{"formula": "tetragonal CuTiBa2N", "sg": "P4/mmm", "xc": "LDA", "remark": "doubtful: it includes the strain energy of another functional's geometry", "E_form [eV/atom]": -0.30}
{"formula": "TiFeB2", "sg": "Amm2", "xc": "MS-B86bl", "E_form [eV/atom]": -0.62}
{"formula": "rhombohedral Mg2Cd3SSe4", "sg": "R3m", "xc": "PBEsol", "E_form [eV/atom]": -0.84}
{"formula": "monoclinic InScYN3", "sg": "P2/m", "xc": "LDA", "remark": "doubtful: it includes the strain energy of another functional's geometry", "E_form [eV/atom]": -1.42}
{"formula": "tetragonal RhTa", "sg": "P4/nmm", "xc": "HSE06", "E_form [eV/atom]": -0.58}
{"formula": "tetragonal PtSrGe2Si", "sg": "I4mm", "xc": "r2SCAN", "E_form [eV/atom]": -0.66}
{"formula": "hexagonal Ti3Zr3Ge2P", "sg": "P-62m", "xc": "PBEsol", "E_form [eV/atom]": -1.02}
{"formula": "SrAu3", "sg": "R-3m", "xc": "r²SCAN+D4", "remark": "doubtful: it includes the strain energy of another functional's geometry", "E_form [eV/atom]": -0.55}
{"formula": "hexagonal Ti6GeSi2", "sg": "P-62m", "xc": "PBEsol", "E_form [eV/atom]": -0.71}
{"formula": "hexagonal TiTaC2", "sg": "P-6m2", "xc": "r2SCAN", "E_form [eV/atom]": -0.17}
{"formula": "cubic ZrSc3", "sg": "Pm-3m", "xc": "PBEsol", "E_form [eV/atom]": 0.03}
{"formula": "trigonal Cd3S2Te", "sg": "P3m1", "xc": "r²SCAN-L", "E_form [eV/atom]": -0.66}
{"formula": "ScInSb2S6", "sg": "R3m", "xc": "r²SCAN+rVV10", "E_form [eV/atom]": -0.90}
{"formula": "trigonal MoW2Nb2C5", "sg": "P3m1", "xc": "HSE06", "remark": "doubtful: it includes the strain energy of another functional's geometry", "E_form [eV/atom]": -0.19}
{"formula": "tetragonal Cd4ZnS4Te", "sg": "I-4", "xc": "r2SCAN", "E_form [eV/atom]": -0.78}
{"formula": "orthorhombic Y2KF7", "sg": "Cmmm", "xc": "PBEsol", "E_form [eV/atom]": -3.89}